Calculated properties

HSE06 run on SnB2TiO6 [R-3, rhombohedral], +1.6% biaxial strain in the (11-20) plane finished: calculated E_g (direct) = 3.374 eV
DD-RSH-CAM run on Na2MgSnSe4 [I-4, tetragonal] finished: calculated E_g (direct) = 3.455 eV
r²SCAN run on Fr6Te2SeS [P3, trigonal] finished: calculated E_g (direct) = 1.963 eV
PBEsol+D3(BJ) run on Ba2CaSeO6 [Fm-3m] finished: calculated E_g (direct) = 2.521 eV
r²SCAN+rVV10 run on Sc4SeTe5 [R-3m] finished: calculated E_g (direct) = 1.113 eV
GW (G₀W₀@r²SCAN) run on In7AlAs8 [F-43m, cubic] finished: calculated E_g (direct) = 0.586 eV
HSE06 run on NbRu2Al [Fm-3m], +1.5% uniaxial strain along [111] (remark: doubtful) finished: calculated E_g (direct) = 0.502 eV
DD-PBE0 run on Ba2ZrGeO6 [Fm-3m, cubic], on the lattice of Ba2ZrSnO6 finished: calculated E_g (direct) = 5.072 eV